Calculated properties

scandium trialuminide (Pm-3m, no. 221) (L1₂, equal biaxial tensile strain within (110), zero stress normal to the plane) was studied in r²SCAN (remark: past the first instability in r2SCAN), where its strain energy (at 14% biaxial strain) equals 317.3 meV/atom, its strain energy (at 16% biaxial strain) equals 390.1 meV/atom, its strain energy (at 18% biaxial strain) equals 465.4 meV/atom, its strain energy (at 20% biaxial strain) equals 541.9 meV/atom, its strain energy (at 22% biaxial strain) equals 618.8 meV/atom and its strain energy (at 24% biaxial strain) equals 695.6 meV/atom.
An ordered alloy with Cl on 1 of 8 N sites in TiN (Fm-3m) (neutral Ti8N7Cl cell of symmetry Fm-3m, in tension along [100], other stresses relaxed) was studied in r²SCAN, where its strain energy (at 1% tensile strain) equals 1.5 meV/atom, its strain energy (at 2.5% tensile strain) equals 9.0 meV/atom, its strain energy (at 5% tensile strain) equals 32.0 meV/atom, its strain energy (at 7.5% tensile strain) equals 63.8 meV/atom, its strain energy (at 10% tensile strain) equals 100.4 meV/atom and its strain energy (at 12.5% tensile strain) equals 139.3 meV/atom.
Within r²SCAN, tin (I41/amd, no. 141) (white-tin structure type, loaded in tension along [110], other stresses relaxed) is found to have a strain energy (at 15% tensile strain) of 92.6 meV/atom.
Within r²SCAN, TiSi2 (P6222) (C40 structure, in tension along [10-10], other stresses relaxed) is found to have a strain energy (at 1% tensile strain) of 1.4 meV/atom, a strain energy (at 2.5% tensile strain) of 8.3 meV/atom, a strain energy (at 5% tensile strain) of 30.9 meV/atom, a strain energy (at 7.5% tensile strain) of 64.7 meV/atom, a strain energy (at 10% tensile strain) of 106.5 meV/atom and a strain energy (at 12.5% tensile strain) of 153.5 meV/atom.